DFT results

r2SCAN run on As1 Sc2 Se1 [C2/m] finished: mean atomic volume = 20 Å³ per atom
r2SCAN run on La4 O22 Si4 Ti5 [C2/m] finished: mean atomic volume = 12 Å³ per atom
r2SCAN run on Na2Co12Si7 (sodium cobalt silicide) [P-6] finished: mean atomic volume = 12 Å³ per atom
PBE0 run on ordered Sr0.8Ca0.2O [I4/m] finished: mean atomic volume = 16 Å³ per atom
r2SCAN run on In3AlN4 [Pmn21] finished: mean atomic volume = 14 Å³ per atom
r2SCAN run on PrZn2P2 (praseodymium zinc phosphide) [P-3m1] finished: mean atomic volume = 20 Å³ per atom
r2SCAN run on Sn2Nb2O7 (tin niobium oxide) [C2/m] finished: mean atomic volume = 14 Å³ per atom
r²SCANh run on ordered Ba0.25Sr0.75TiO3 [I4mm] finished: mean atomic volume = 12 Å³ per atom